Simulation summary

HSE gives strontium incorporated on the gallium sublattice (SrGa) in α-GaN (charge 0, spin 1/2, about Cs symmetry, nucleus: Ga with 4 N at 1.93 to 1.95 Å, 4.61 Å from the atom with the most spin, mean of 2 alike) (remark: rough, as it's sensitive to the k-mesh; the isotropic part lacks core polarization) an isotropic hf interaction constant a of ⁶⁹Ga of -2.28 MHz and a ⁶⁹Ga anisotropic hyperfine parameter b (A∥ = a + 2b) of 3.10 MHz.
DD-PBE0 on HSE06 geometries gives Zn on Ga's site next to interstitial H in β-Ga2O3 in C2/m (charge +1, spin 1/2, on the Ga site with 4 O at a mean 1.84 Å, about C1 symmetry, nucleus: Ga with 4 O at 1.81 to 1.91 Å, 1.91 Å from the atom with the most spin) (remark: the isotropic part lacks core polarization) an isotropic hf interaction constant a of ⁶⁹Ga of -65.1 MHz and a ⁶⁹Ga anisotropic hyperfine parameter b (A∥ = a + 2b) of -1.02 MHz.